compound & theory & remark & result \\
\hline
amorphous Al$_2$O$_3$–crystalline Ta$_3$WN$_4$ interface, with 2 O/nm² at the interface & r2SCAN & a learned potential made the glass & vacuum work function of the separated metal slab 5.769 eV; rigid work of separation 2.191 J/m^2 \\
amorphous Al$_2$O$_3$–crystalline Ru$_3$Mo interface & r2SCAN & a learned potential made the glass & vacuum work function of the separated metal slab 4.746 eV; rigid work of separation 1.793 J/m^2 \\
SbW on amorphous HfO2 & r2SCAN & a learned potential made the glass & vacuum work function of the separated metal slab 4.394 eV; rigid work of separation 0.308 J/m^2 \\
amorphous ZrO$_2$–Sr$_3$Nb interface & r2SCAN & a learned potential made the glass & vacuum work function of the separated metal slab 2.741 eV \\
largely disordered LuPt on amorphous HfO2 with 7 O/nm² between them & r2SCAN & a learned potential made the glass & vacuum work function of the separated metal slab 4.067 eV \\
amorphous Al$_2$O$_3$–Cd$_3$Ni interface & r2SCAN & a learned potential made the glass & vacuum work function of the separated metal slab 3.855 eV; rigid work of separation 0.588 J/m^2 \\
crystalline W3ZrC4 on amorphous Al2O3 with 4.5 O/nm² between them & r2SCAN & a learned potential made the glass & vacuum work function of the separated metal slab 4.824 eV \\
amorphous HfO$_2$–IrSc interface & r2SCAN & a learned potential made the glass & vacuum work function of the separated metal slab 3.102 eV; rigid work of separation 3.710 J/m^2 \\